According to transition-state theory on r2SCAN+rVV10, the reaction Be (adatom) + In (top layer) → Be (top layer) + In (adatom) (an adatom's exchange into the top layer) on clean InP(110) (1.47 nm² cell) (remark: not checked against measurements) has a log10 of the rate constant in s⁻¹ at 400 °C of 9.8, a log10 of the rate constant in s⁻¹ at 550 °C of 10.3 and a log10 of the rate constant in s⁻¹ at 700 °C of 10.7.
At the PBE0-D3(BJ) level, the gas-phase reaction Ti(NMe2)3(OH) → Ti(NMe2)2(OH) + NMe2 (remark: not checked against measurements) shows a bond-breaking enthalpy at 298 K of 306.7 kJ/mol and a ΔS of reaction at T = 298 K and p = 1 bar of 195 J/(mol K).
At the transition-state theory on rev-vdW-DF2//r2SCAN+rVV10 (no better than guessing on published processes) level, the initial uptake of bis(acetylacetonato)dioxomolybdenum with no inhibitor on bare C54-TiSi2(001) versus amorphous Si3N4 with 4.3 NH2 and 4.3 NH per nm² (precursor at 10 Pa) (remark: this method missed its lab check on sticking probabilities; first steps on ideal surfaces, not a film's selectivity; one patch of a glass that a learned potential made; the slab has a lower form; this approach missed its lab check on selectivity; uptake on Si3N4 may be too low; uptake on TiSi2(001) may be too high) shows a log10(rate on TiSi₂(001) / rate on Si₃N₄) at 150 °C of 3.0, a log10(rate on TiSi₂(001) / rate on Si₃N₄) at 250 °C of 3.8 and a log10(rate on TiSi₂(001) / rate on Si₃N₄) at 350 °C of 4.2.
At the optB88-vdW//r2SCAN+rVV10 level, the reaction [C2H5S]* + Hf(NMe2)4 → NMe2* + [C2H5S]Hf(NMe2)3 (Hf(NMe2)4 = tetrakis(dimethylamido)hafnium) at a full inhibitor layer of ethanethiol (bound by EtSH → C2H5S* + ½ H2; 6.3 per nm²), less one molecule per cell, on bare (0001) face of ruthenium (1.57 nm² cell) (remark: not checked against measurements; from a constrained structure, not a true saddle) shows an apparent activation energy relative to the separated reactants of 2.75 eV and an activation barrier relative to the adsorbed state of 3.57 eV.
At the DFT (PBEsol) level, wurtzite-type AlN containing Zr at 6.25% of cation sites and charge-balancing cation vacancies at 2.08% of cation sites ((0001) film at -3% biaxial strain, one quasi-random Al44Zr3N48 cell, single domain) (remark: not checked against measurements) shows a C11 of 382 GPa, a C12 of 173 GPa, a C13 of 122 GPa, a C33 of 330 GPa and a C44 of 87 GPa.
At the r2SCAN + Boltzmann transport with a constant mean free path level, LaIrGe [I4₁md] (r2SCAN structure) (remark: this method missed its lab check; the bands' parts of the mean Hall coefficient nearly cancel, so unequal scattering could change even its sign) shows a nH(295 K) from the magnitude of the mean Hall coefficient of 3.16 ×10²² cm⁻³ and a Hall mobility per nanometre of carrier mean free path (T = 295 K) of 0.555 cm²/Vs.
According to DFT (r2SCAN), the (110) surface of TiN [Fm-3m] (16.5 Å slab, with a stepped cut in a cell of 4.23 × 5.98 Å, for the outermost N atom) (remark: r2SCAN probably overstates the clean faces' magnetism) has a Bader effective charge Q of -1.71 e and a minimum N-Ti distance of 2.062 Å.
At the DFT (r2SCAN) level, O-substituted InP (F-43m, P-site dopant fraction 6.25%, dopant concentration 1.2×10²¹ cm⁻³) (periodic array of neutral dopants, at the undoped r2SCAN+rVV10 lattice, site symmetry -43m) (remark: not checked against measurements) shows a mean NN distance dNN of O of 2.306 Å, a deviation of the oxygen position from the ideal site of 0.00 Å and an average distance from the original host atom to its nearest neighbors before substitution of 2.549 Å.